First-principles data

[rev-vdW-DF2] 3R-WS2 [R3m, no. 160], isolated sheet, number of layers: 1: mean nearest-neighbour distance = 2.415 Å, vertical distance between the top and bottom atoms = 3.154 Å, lattice parameter along the a axis = 3.168 Å
[PBEsol] t-NbLaO4(0 0 1) surface, film thickness 8.6 Å: mean nearest-neighbour distance = 1.951 Å, film thickness t from the outermost nuclear positions = 7.478 Å, shortest interatomic distance = 1.823 Å
[PBE+D3(BJ)] BiSb3Te6 [Cm, no. 8], isolated sheet, number of layers: 1: mean nearest-neighbour distance = 3.020 Å, vertical distance between the top and bottom atoms = 7.475 Å, lattice parameter along the a axis = 4.261 Å, length of lattice vector b = 7.401 Å
[PBEsol] Al5CuNiPt2(11-20) surface [P3m1, no. 156], film thickness 4.0 Å: mean nearest-neighbour distance = 2.445 Å, film thickness t from the outermost nuclear positions = 2.300 Å, shortest interatomic distance = 2.418 Å
[PBE] WC-type NbN(11-20) surface, film thickness 7.4 Å: mean nearest-neighbour distance = 2.144 Å, film thickness t from the outermost nuclear positions = 5.719 Å, shortest interatomic distance = 2.052 Å
[PBEsol] alpha-MoSi2 [I4/mmm], (001) surface, 11.7 Å film: mean nearest-neighbour distance = 2.542 Å, film thickness t from the outermost nuclear positions = 10.20 Å, shortest interatomic distance = 2.495 Å
[PBE] CuSr2O4(0 0 1) surface [I4/mmm, no. 139], film thickness 18.6 Å: mean nearest-neighbour distance = 2.117 Å, film thickness t from the outermost nuclear positions = 16.30 Å, shortest interatomic distance = 1.946 Å
[PBEsol] dhcp Al(0001) surface, film thickness 16.4 Å: mean nearest-neighbour distance = 2.834 Å, film thickness t from the outermost nuclear positions = 14.15 Å, shortest interatomic distance = 2.834 Å
[PBE+D3(BJ)] Pt2Se3Te [P3m1], sheet, 2 layers: mean nearest-neighbour distance = 2.566 Å, vertical distance between the top and bottom atoms = 17.42 Å, average layer spacing d_avg = 9.793 Å
[PBE+D3(BJ)] 1T-HfS2 [P-3m1], sheet, 3 layers: mean nearest-neighbour distance = 2.537 Å, vertical distance between the top and bottom atoms = 14.46 Å, average layer spacing d_avg = 5.773 Å
[PBEsol] CuAl6 [C2/m], (100) surface, 5.6 Å film: mean nearest-neighbour distance = 2.705 Å, film thickness t from the outermost nuclear positions = 4.674 Å, shortest interatomic distance = 2.673 Å
[LDA] CuS2(0 0 1) surface [Pa-3, no. 205], film thickness 5.7 Å: mean nearest-neighbour distance = 2.142 Å, film thickness t from the outermost nuclear positions = 4.041 Å, shortest interatomic distance = 2.056 Å